compound  symmetry  system  theory  remark  work function [eV]
Ag₅Sn(100) surface  Cmmm, No. 65  d_slab = 8.4 Å  GGA-PBEsol  -  4.4
HfNb2Mo  P4/mmm  (110) surface, 6.8 Å film  LDA  -  4.7
LaYBC₂(100) surface  I4mm, No. 107  d_slab = 11.2 Å  HSE12  doubtful: the cells may differ in a second way, such as a distortion that only some of them made, so their differences needn't come from the stated change  3.7
Fe₉Ge(010) surface  C2/m, No. 12  d_slab = 4.0 Å  r²SCAN  -  4.6
Zr2PdAl  -  (110) film, about 11 Å thick, with Si for the outermost Al  HISS  -  3.6
Sc3Ir2In3  -  (10-10) film, about 13 Å thick (on the ordered crystal's own axes), with Hf for the outermost Sc  mBEEF  -  4.0
V₁₀Mn(100) surface  C2/m, No. 12  d_slab = 20.6 Å  HSE  -  3.9
Nb₃Mo₂Ru(010) surface  Cmmm, No. 65  d_slab = 20.2 Å  HSE  -  4.3
Ta2NbAl2  -  (100) film, about 14 Å thick (on the ordered crystal's own axes), with Ga for the outermost Al  optB88-vdW  -  4.3
TiMnIrZn  -  (110) film, about 8 Å thick  r²SCAN  doubtful  4.6
BaPdIn(001) surface  P2₁3, No. 198  d_slab = 10.7 Å  GGA-PBEsol  -  3.3
Hf₂Zr₃N₄(10-10) surface  P-3m1, No. 164  d_slab = 8.3 Å  BEEF-vdW  -  3.8
YZnGa₃  -  (100) surface slab, thickness ≈ 8 Å  r²SCAN  -  4.2
IrAg2Zn8  Immm  (001) surface, 11.3 Å film  HISS  -  4.0
NaReF₆(001) surface  Fm-3m, No. 225  d_slab = 12.6 Å  LDA  doubtful  6.0
Ti₄Fe₂As₃  -  (010) surface slab, approximately 11 Å in thickness, {10-10}-oriented in the parent hexagonal frame, hafnium in place of the outermost titanium  GGA-PBEsol  -  3.9